First-principles data

At the HSE06 (partly with r²SCAN force constants) + T-matrix and Boltzmann transport level, Sn_Zr in monoclinic zirconia (charge state 0, defect concentration 1×10²⁰ cm⁻³, T = 300 K, within the RTA) (remark: the same calculation in r2SCAN missed its lab check; the host's anharmonic force constants fit less well than usual) shows a phonon mean free path (below which 50% of the heat is carried) of 20 nm. According to HSE06 (partly with r²SCAN force constants) + T-matrix and Boltzmann transport, Sc_In in indium gallium zinc oxide [R3m, No. 160] (BTE-RTA at 300 K, ordered configuration, neutral defect density 1 × 10^20 cm^-3) (remark: the same calculation in r2SCAN missed its lab check; the real, disordered material conducts heat much less well) has a phonon mean free path (below which 50% of the heat is carried) of 160 nm.